Simulation summary

According to r²SCAN, Hf2Mn3Al (space group #194) has a density of states at the Fermi energy of 0.65 per eV per atom.
According to r²SCAN, La2NiPd3Ge4 (space group #115) has a density of states at the Fermi energy of 0.59 per eV per atom.
According to r²SCAN, Fe14GaAl (space group Cmmm) has a density of states at the Fermi energy of 0.54 per eV per atom.
According to r²SCAN, La2Fe4Co13 (space group R3m) has a density of states at the Fermi energy of 0.79 per eV per atom.